formula & case & functional & remark & result \\
\hline
amorphous Si$_2$N$_2$O slab bearing NH$_2$ (1.7 nm⁻²), OH (3.4 nm⁻²) and NH (3.4 nm⁻²) & reaction N-H* + PCl3 → N-PCl2* + HCl, 1.18 nm² cell & r2SCAN+rVV10 & not checked against measurements; its edge-sharing tetrahedra may be unusually reactive; one patch of a glass that a learned potential made; the adsorbed by-product has given its proton to another atom; the slab has a lower form & reaction energy from the separated reactants to the adsorbed products -0.95 eV; energy of desorption of the volatile product 0.74 eV \\
CH$_2$CCH* → CHCCH* + H* on the N-terminated ε-TaN(10$\bar{1}$1) surface & - & rev-vdW-DF2 & not checked against measurements & ΔE$_{rxn}$ (species adsorbed separately) 0.19 eV \\
reaction cyclo[C(CHCH$_2$)CCCHCH]* → cyclo[C(CHCH)CCCHCH]* + H* on Si-terminated NiSi$_2$(111) & - & rev-vdW-DF2 & not checked against measurements & ΔE$_{rxn}$ (species adsorbed separately) 0.24 eV \\
the reaction CH3OH* → CH2OH* + H* on Mo(110) & - & r2SCAN+rVV10//rev-vdW-DF2 & not checked against measurements & ΔE$_{rxn}$ (species adsorbed separately) -0.66 eV \\